DFT results

formula	space group	case	functional	remark	result
CaCu$_2$Ga	R$\bar{3}$m, no. 166	-	OFR2	-	density of states within about 0.2 eV of the Fermi energy 0.409 states/eV per atom; average electron speed at the Fermi level 7.398 10⁵ m/s
Bi$_2$Au$_2$Sn	P3m1, no. 156	-	OFR2	-	density of states within about 0.2 eV of the Fermi energy 0.557 states/eV per atom
PtPd$_2$Tl	P4/mmm, no. 123	-	HSE06	-	density of states within about 0.2 eV of the Fermi energy 0.475 states/eV per atom; average electron speed at the Fermi level 5.827 10⁵ m/s
Mg$_2$Au$_5$P$_2$	P4/mmm, no. 123	at the lattice parameters of Mg$_2$Pd$_5$P$_2$	PBEsol	-	density of states within about 0.2 eV of the Fermi energy 0.216 states/eV per atom
AgAu$_2$Pb	Cmc2$_1$, no. 36	-	r²SCAN	doubtful: it relaxed to a cell whose proportions differ from the given one's by over 8%	density of states within about 0.2 eV of the Fermi energy 0.398 states/eV per atom
LaCuPb	P6$_3$mc, no. 186	+1.5% biaxial strain in (10$\bar{1}$0), no Poisson relaxation	PBEsol	-	density of states within about 0.2 eV of the Fermi energy 0.204 states/eV per atom; E$_{strain}$ 5.114 meV/atom; average of the two in-plane principal stresses (tension taken as positive) 2.147 GPa
V2ReS6	#8	+1.5% uniaxial deformation along [010], cell otherwise fixed	r2SCAN+D3(BJ)	-	density of states within about 0.2 eV of the Fermi energy 0.408 states/eV per atom; E$_{strain}$ 2.513 meV/atom; axial stress under uniaxial loading (tensile positive) 3.170 GPa
W$_6$NiGa	Pm$\bar{3}$, no. 200	-	LDA	-	density of states within about 0.2 eV of the Fermi energy 0.551 states/eV per atom